Q: What does RPBE-D3//r²SCAN+rVV10 give for the SF6 + bare wurtzite ZnO(10-10) system (coverage 0.75 per nm², intact) (remark: not checked against measurements)?
A: The energy of adsorption, negative when adsorption is favorable is -0.22 eV.

Task: estimate the r²SCAN with semicore states result for an O atom (bonded to 4 In at 2.13 to 2.29 Å) in amorphous In-Zn oxide (In:Zn = 2:1) (defect-free, quenched sample 4) (remark: such values missed their lab check; a learned potential made the glass).
Answer: ¹⁷O quadrupolar coupling constant C_Q -1.37 MHz

Q: What does PBEsol on rescaled r²SCAN geometries give for the Al_Ru-O_i pair in Ru (space group P63/mmc, no. 194) (96-site supercell, 2.90 Å apart, sharing 3 host neighbours, O beside 4 Ru) (remark: not checked against measurements)?
A: The binding energy Eb (positive values indicate an attractive interaction) is -0.100 eV.

Task: estimate the HISS result for a C-on-O substitution paired with a Si-on-Hf substitution (C_O–Si_Hf) in monoclinic HfO2 (on the O site with 3 Hf neighbours at a mean 2.08 Å, net spin 1 μB at charge +3 and 0 μB at charge +2) (remark: it has rearranged away from the named sites; the host also self-traps holes; such values missed their lab check).
Answer: vertical emission energy for recombination of a valence band hole with the defect in charge state +2 1.70 eV and Franck-Condon photoionization energy for hole release from charge +3 4.81 eV

Q: What does LAK on r²SCAN geometries give for an O atom (bonded to 2 In and 1 Ga at 1.91 to 2.16 Å) in amorphous In-Ga-Zn oxide (In:Ga:Zn = 1:4:1) (defect-free, quenched sample 3) (remark: such values missed their lab check; a learned potential made the glass)?
A: The ¹⁷O quadrupolar coupling constant C_Q is 4.31 MHz.

Q: What does r²SCAN+rVV10 give for an N atom (in C6H18HfN3; bonded to 2 C and Hf; one of 3 alike) of the adsorbed product of the step Hf(NMe2)4 → Hf(NMe2)3* + NMe2* on bare (110) face of InAs (coverage 0.64 per nm²) (remark: the product may have lower forms)?
A: The d(N–C) is 1.45 Å, the d(N–Hf) is 2.02 Å and the height z (z = 0 at the top heavy atom of the adsorbate-free surface) is 2.4 Å.

Task: estimate the ωB97M-V/SMD//B3LYP-D4 result for the first transition state in the aqueous cleavage of the Si-N bond of SiF2-NH in the ring SiF2NH(SiH2NH)3 (a cluster model of silicon nitride) by HF2⁻ (3 further explicit waters, etchant at 1 mol/L, associative path; at this point: Si-F forms).
Answer: Si-N Wiberg bond order (bond to the leaving group) 0.79, IAO partial charge of the central Si 1.91 e, IAO charge on the leaving N -1.19 e and Si-F Wiberg bond order (forming bond) 0.16

Task: estimate the TASK result for interstitial H near the interface of amorphous HfO2 on amorphous Al2O3 (1.0 Å into the amorphous Al2O3 from interface 1, bonded to 1 O at charge +1, bonded to 1 Al + 1 Hf at charge -1) (remark: one site in one model; the same calculation in HSE06 missed its lab check).
Answer: ε(+1/-1) − E_VBM, a-HfO2 3.08 eV